crystal	system	method	remark	result
gaseous SF5Cl	name: chloropentafluorosulfur	ωB97M-V//ωB97X-D3(BJ)	-	change in the cation's energy on relaxing from the neutral's geometry -0.88 eV; change in the anion's energy on relaxing from the neutral's geometry -1.78 eV
gaseous GaBr3(NCMe)	name: (acetonitrile)tribromogallium	ωB97M-V//ωB97X-D3(BJ)	-	change in the cation's energy on relaxing from the neutral's geometry -0.78 eV
gaseous AsCl2(OEt)	name: dichloro(ethoxy)arsine	ωB97M-V//ωB97X-D3(BJ)	the ion is at best metastable	change in the cation's energy on relaxing from the neutral's geometry -0.73 eV
gaseous Pt(acac)2	name: bis(acetylacetonato)platinum	ωB97M-V//ωB97X-D3(BJ)	-	change in the cation's energy on relaxing from the neutral's geometry -0.16 eV
gaseous Si(OH)3(OMe)	name: trihydroxy(methoxy)silane	ωB97M-V//ωB97X-D3(BJ)	-	change in the cation's energy on relaxing from the neutral's geometry -0.89 eV
gaseous [NbF5]2	name: niobium pentafluoride dimer	ωB97M-V//ωB97X-D3(BJ)	-	change in the cation's energy on relaxing from the neutral's geometry -2.08 eV; change in the anion's energy on relaxing from the neutral's geometry -0.92 eV
gaseous PdCpF	name: (cyclopentadienyl)fluoropalladium	ωB97M-V//ωB97X-D3(BJ)	a ground state's spin is unsure	change in the cation's energy on relaxing from the neutral's geometry -0.43 eV; change in the anion's energy on relaxing from the neutral's geometry -0.40 eV
gaseous SiHFBr	name: bromofluorosilyl radical	ωB97M-V//ωB97X-D3(BJ)	-	change in the cation's energy on relaxing from the neutral's geometry -1.17 eV; change in the anion's energy on relaxing from the neutral's geometry -0.82 eV